Computed values

crystal; symmetry; system; theory; remark; result
hexagonal Au2Th; #191; -; rVV10; -; computed E_g 0.0 eV
NbReS2Se2; P3m1; -; PBE+D3(BJ); -; atomic volume 19 A^3/atom
tetragonal Al2Ca4NbO12Ta; #139; -; DFT (LDA); doubtful; m_e* 0.39 m₀
cubic perovskite rubidium triiodoplumbate; -; -; SevenNet-l3i5 (machine-learned potential); -; formation energy from the elements -1.1 eV per atom
CSnZr2 MAX phase; -; +1.5% (0001) biaxial strain; DFT-PBE; -; DOS near E_F (about ±0.2 eV) 0.388 states/eV per atom
CdZn3S2Te2; Cmm2; +1.5% uniaxial strain along [001], other dimensions held; Stillinger-Weber (force field); -; "E_strained − E_unstrained 1.720 meV atom⁻¹; stress along the uniaxial loading direction (positive for tension) 1.432 GPa"
Y2Sc2Al3N7; R-3m; +3.6% biaxial strain in the (0001) plane, other dimensions held; DFT-PBE; -; "avg. NN distance r_NN 2.260 Å; shortest center-to-vertex distance in the Sc coordination polyhedron 2.294 Å; longest Sc bond length in the first coordination shell 2.305 Å"
CdSnP2; R3m; -1.6% uniaxial strain along [1-100]; DFT-PBEsol; -; mean transverse strain ε_trans 0.602 %